Calculated properties

According to HISS, near-interface Si_Ga plus H in an a-HfO2/a-InGa3Zn2O8 stack (3.0 Å into the amorphous InGa3Zn2O8 from interface 1) (remark: one site in one model; shallow levels aren't counted) has a stable defect charge from VBM to CBM of amorphous InGa3Zn2O8 of 2 e.